Calculations on an isolated slab with 8 metal-atom layers built from bulk P21/c Hf$_{0.5}$Zr$_{0.5}$O$_{2}$ in the ($\bar{1}$01) orientation (lateral cell dimensions optimized, areas counted as cut, Hf and Zr on alternating atomic planes, nothing adsorbed) with one-shot HSE06 on r2SCAN+rVV10 orbitals and geometries (remark: this method missed its lab check; the k-mesh can miss a band edge) yield an IP (bulk VBM, average of both sides) of 7.58 eV.

Calculations on a free-standing (0001) film of 12 cation layers cut from layered hexagonal (P63/mmc) AlN (indexed with a = 3.3 Å, b = 3.3 Å, c = 4.1 Å, no adsorbates) with HSE06 on r2SCAN+rVV10 geometries (remark: not checked against measurements; the k-mesh can miss a band edge) yield a mean ionization potential (IP) of the top and bottom surfaces of 5.65 eV, an EA (average of both surfaces) of 1.32 eV and a calculated band-gap energy (counting any surface states) of 4.3 eV.

Calculations on a free-standing (-111) film of 5 cation layers cut from monoclinic (P21/c) HfO2 (with 1 × (3 O replaced by 2 N) on each face per 44 Å² cell) with one-shot HSE06 on r2SCAN+rVV10 orbitals and geometries (remark: this method missed its lab check; the k-mesh can miss a band edge) yield an IP (bulk VBM, average of both sides) of 7.66 eV.

With one-shot HSE06 on r2SCAN+rVV10 orbitals and geometries, we obtain for an unsupported (100) slab of rutile SnO$_{2}$ (space group P42/mnm) containing 6 cation layers (2×1 cell, with 1 × (O replaced by 2 F) on each face per 30 Å² cell) (remark: not checked against measurements; the k-mesh can miss a band edge) a mean ionization potential (IP) of the top and bottom surfaces of 9.91 eV.

Calculations on a free-standing (100) film of 8 cation layers cut from anatase (I41/amd) TiO2 (2×1 cell, with 7 HF taken up on each face per 72 Å² cell) with r2SCAN+rVV10 (remark: not checked against measurements; some molecules are loosely bound and turn easily; sensitive to the arrangement of H; the k-mesh can miss a band edge) yield a mean ionization potential (IP) of the top and bottom surfaces of 8.47 eV, an EA (average of both surfaces) of 5.70 eV and a calculated band-gap energy (counting any surface states) of 2.8 eV.

With one-shot HSE06 on r2SCAN+rVV10 orbitals and geometries, we obtain for a substrate-free alpha-Ga$_{2}$O$_{3}$ film (R$\bar{3}$c corundum) with (0001) orientation and 6 layers of cations (indexed with a = 5.0 Å, b = 5.0 Å, c = 13.4 Å, coverage of 1 HF per 22 Å² on each surface) (remark: not checked against measurements; sensitive to the arrangement of H; the k-mesh can miss a band edge) a mean ionization potential (IP) of the top and bottom surfaces of 10.48 eV, an EA (average of both surfaces) of 5.63 eV and a calculated band-gap energy (counting any surface states) of 4.8 eV.

With r2SCAN+rVV10, we obtain for an isolated slab with 6 metal-atom layers built from bulk P21/c ZrO$_{2}$ in the (001) orientation (1 HF(ads) per side per cell, cell area 27 Å²) (remark: not checked against measurements; sensitive to the arrangement of H; the k-mesh can miss a band edge) a mean ionization potential (IP) of the top and bottom surfaces of 7.86 eV, an EA (average of both surfaces) of 3.58 eV and a calculated band-gap energy (counting any surface states) of 4.3 eV.

Calculations on an isolated slab with 6 metal-atom layers built from bulk P21/c HfO$_{2}$ in the ($\bar{1}$11) orientation (2×1 cell, bare, doped with 1 Si for Hf per 87 Å² cell, dopants in the middle layers) with one-shot HSE06 on r2SCAN+rVV10 orbitals and geometries (remark: not checked against measurements; the k-mesh can miss a band edge) yield an E$_{vac}$ − E$_{VBM}$ at the surface with the higher E$_{vac}$ of 7.61 eV, an ionization energy of the surface with the lower vacuum level of 7.37 eV, an electron affinity (E$_{vac}$ − E$_{C}$), higher-E$_{vac}$ face of 2.38 eV, a depth of the conduction band minimum below the lower of the two surface vacuum levels of 2.15 eV and a calculated band-gap energy (counting any surface states) of 5.2 eV.

With r2SCAN+rVV10, we obtain for the 16-cation-layer free-standing (210) slab of NaCl-type MgO (Fm-3m) (2×1 slab, coverage of 2 HF per 39 Å² on each face) (remark: the same calculation in HSE06 missed its lab check; sensitive to the arrangement of H; the k-mesh can miss a band edge) an IP (bulk VBM, average of both sides) of 6.39 eV.

Calculations on a t-HfO$_{2}$ (101) slab in vacuum (P42/nmc, 6 cation layers) (indexing cell: 3.6 × 3.6 × 5.2 Å, surfaces: bare, defects per 45 Å² cell: 2 Gd_Hf and 1 V_O, dopant position: outermost cation layer) with r2SCAN+rVV10 (remark: not checked against measurements; the doped film is only metastable; the k-mesh can miss a band edge; 4f levels left out) yield an IP (surface near the dopants) of 6.93 eV, a far-side ionization potential (IP) of 7.08 eV, an electron affinity E$_{ea}$ of the film face nearer the dopant atoms of 2.44 eV, a χ (surface far from the dopants) of 2.58 eV and a calculated band-gap energy (counting any surface states) of 4.5 eV.

Calculations on a free-standing (01-11) film of 6 cation layers cut from hexagonal (P-3m1) La2O3 (indexed with a = 3.9 Å, b = 3.9 Å, c = 6.1 Å, no adsorbates) with r2SCAN+rVV10 (remark: the same calculation in HSE06 missed its lab check; the k-mesh can miss a band edge) yield an IP (bulk VBM, average of both sides) of 5.26 eV.